Computed values

formula  space group  functional  remark  formation energy [eV/atom]
lithium aluminum zirconium oxide LiAlZr2O6  P4/mmm  PBEsol  -  -2.50
Sn4SSeTe2  Pmm2  PBE  -  -0.33
In3SbBi2  P3m1  PET-OMAD-S (machine-learned potential)  -  0.01
ordered Sc0.5In0.5N  Cm  PET-MAD-S 1.6+D3(BJ) (machine-learned potential)  -  -1.15
TaWS2Se2  P-6m2  PBE+D3(BJ)  -  -0.88
CO2  C2/c  PBE  -  -0.77
ZrGeO4  Cmmm  PBEsol  -  -2.56
chromium nickel germanide Cr3Ni2Ge  I-42d  PBE  -  0.06
CdHgSSe  P3m1  PET-MAD-S 1.6+D3(BJ) (machine-learned potential)  -  -0.51
intermetallic AuPb4  Fd-3m  SevenNet-l3i5 (machine-learned potential)  -  0.20
ScTe2As3Se  R3m  vdW-DF-C09  doubtful: it includes the strain energy of another functional's geometry  -0.26
silver copper selenide AgCuSe  Cmcm  MACE-MPA-0+D3(BJ) (machine-learned potential)  -  -0.02
gold silicide Au4Si3  R-3m  PBE+D3(BJ)  -  0.12
niobium tin telluride NbSnTe4  P-3m1  PBE+D3(BJ)  -  -0.21
cobalt platinum silicide Co3PtSi4  R3  MACE-MPA-0 (machine-learned potential)  -  -0.52
intermetallic EuNi4Cd4  P6_3/mmc  PBE+U  -  0.03
ordered Mg0.375Cd0.125Zn0.5S  Pm  PBE  -  -1.00
ordered In0.5Al0.5Sc2Sb3  Cm  PET-OMAD-S (machine-learned potential)  -  -0.27
312 MAX phase Ti3C2Ge  -  PBE  -  -0.90
ordered PbHf0.5Ti0.5O3  Pmm2  r2SCAN  doubtful: it includes the strain energy of another functional's geometry  -2.71
magnesium copper sulfide MgCuS2  P4mm  LDA  doubtful: it includes the strain energy of another functional's geometry  -0.51
ordered InP0.75As0.25  R-3m  MACE-MPA-0 (machine-learned potential)  -  -0.01
ZnSnBi2  R3m  PBE  -  0.13
Ga6P3As2Sb  Cm  PBE  doubtful: it includes the strain energy of another functional's geometry  -0.30
BiAuSSe  R3m  PBEsol  -  -0.12
SiSn  Pm-3m  LDA  -  0.41
BiAgSeTe  R3m  PBEsol  -  -0.07
SnSi2CGe2  P3m1  PBEsol  doubtful: the cell's symmetry or starting geometry may have kept it from a lower structure  0.47
Zr2CN  Fd-3m  LAK  doubtful: it includes the strain energy of another functional's geometry  -1.46
intermetallic MnCo3  Pm-3m  PET-OMat-S (machine-learned potential)  -  0.04
In4P2AsSb  R3m  LDA  -  -0.15
intermetallic PbBi  C2/m  PBE  -  0.09